Simulation summary

compound; space group; system; functional; result; expt.
galena (PbS); Fm-3m; (110) surface, 12.5 Å film; MACE-MPA-0 (machine-learned potential); surface energy 0.24 J/m²; -
melonite (NiTe2); -; Pb_{Ni} center, 1 of 9 replaced; GGA-PBEsol; density of states within about 0.4 eV of the Fermi level 0.576 states/eV per atom; -
Hf3ZrS4Se4; Pm; -; GGA-PBE; hole mass (harmonic mean over directions) 0.729 m_e; -
InAlAsSb; R3m; -; GGA-PBE; volume 29.7 Å³ per atom; -
CdTe; -; (10-10) slab, ~12 Å thick, outermost Te replaced by S; PBEsol+D3(BJ); calculated band gap 0.89 eV; -
Ga4AlN5; I-4; (100) surface, 14.1 Å film; HSE06@PBE; electron affinity 5.55 eV; -
BaCd; Pm-3m; -; GGA-PBE; "density of states within about 0.4 eV of the Fermi level 0.853 states/eV per atom; highest zone-centre vibration of the computed cell 81.41 cm⁻¹; Drude plasma energy (mean over directions) 4.396 eV; resistivity times mean free path, ρλ (mean over directions) 16.46 10⁻¹⁶ Ω m²"; -
Mg2ZnCd5O8; Pm; -; r²SCAN; "density 5.725 g/cm³; mean distance to the nearest neighbour 2.057 Å; lattice constant a 6.026 Å; lattice constant b 3.416 Å; lattice constant c 11.47 Å; β of the conventional cell 99.11 °"; -
NbMoSe3Te; P3m1; Mo_{i}[0] center, 24 atoms/cell; r2SCAN+rVV10; largest shift of a host atom 0.182 Å; -
Zn6S4SeTe; P3m1; neutral Te-on-S antisite (site 4 of 4), 36-atom cell; GGA-PBEsol; "mean outward shift of the defect site's first shell of neighbours 0.218 Å; largest shift of a host atom 0.222 Å"; -
Ti2Ga; P6_3/mmc; Zn_{Ga} center, 1 of 12 replaced; r²SCAN; substitution energy 1.00 eV; -
perovskite NaSbO3; Pnma; (100) surface, 8.2 Å film; HSE06@PBE; calculated smallest direct gap 2.594 eV; bulk NaSbO3 (ilmenite, R-3): band gap 3.6 eV